According to DFT (r2SCAN), inverse spinel CuFe₂O₄ (space group No. 74) has an energy relative to the most stable decomposition products of 28 meV/atom.

According to DFT (r2SCAN), the (10-12) surface of TiMoC2 (space group P63/mmc) has a workfunction of 4.46 eV.

According to DFT (r2SCAN), the (210) face of OsRuTi₂ (space group No. 225) has a surface energy per unit area of 3.24 J/m².

According to DFT (r2SCAN), SrThRh2 (space group Pmmn) has a formation energy of -0.67 eV per atom.

According to DFT (r2SCAN), Cu at infinite dilution in OsRu (space group No. 51) has an E_sol(Cu) of 1.08 eV, an enthalpy of dissolution per Cu atom at saturation of 1.08 eV, a Cu solute misfit volume ΔV of -1.4 Å3 and a heat of solution at saturation minus that from the element of 0.00 eV.

According to DFT (r2SCAN), Hf₃O₈Sn₂ (space group No. 14) has a Young's modulus E of 127 GPa.

At the DFT (r2SCAN) level, Fe₇InMgS₃₂Sc₁₅ (space group No. 160) shows a D_calc of 3.18 g/cc and a cohesive energy E_c of 5.10 eV per atom.

At the DFT (r2SCAN) level, F₄₈SbSn₈Ti₇ (space group No. 123) shows an atomic volume of 19.7 Å^3/atom.

According to DFT (r2SCAN), Mg₂O₄Pt (space group No. 8) has a net magnetization of 0.00 μB per atom.

At the DFT (r2SCAN) level, Al₆Co₈LuY₉ (space group No. 6) shows a formation energy of -0.26 eV per atom.

According to DFT (r2SCAN), Ca₂O₈Sn₃ (space group No. 12) has a formation energy of -2.34 eV per atom.

At the r2SCAN+rVV10 level, the (0001) face of NaSc₂Te₄ (space group No. 166) shows a workfunction of 6.21 eV.

At the DFT (r2SCAN) level, the (112) surface of (SF6)(F2) (space group C2/c) shows a surface energy per unit area of 0.02 J/m².

According to DFT (r2SCAN), KMo₈O₃₂Pb₇ (space group No. 82) has a formation energy of -1.97 eV per atom.

According to DFT (PBEsol), moganite (O₂Si) (space group No. 15) has a calculated energy gap of 5.69 eV. In experiments on O2Si (amorphous, fused silica), the band gap is 9.0 eV (298 K).

According to r2SCAN+rVV10, Li₂O₇Sn₃ (space group No. 2) has a D_calc of 5.64 g/cc, an energy relative to the most stable decomposition products of 133 meV/atom and a cohesive energy E_c of 4.70 eV per atom.